{"compound": "MgPtAl", "space_group": "P-62m, No. 189", "method": "r²SCAN", "theoretical band gap [eV]": 0.00}
{"compound": "Rb3MgBr5", "space_group": "I4/mcm", "method": "HSE06", "theoretical band gap [eV]": 4.91}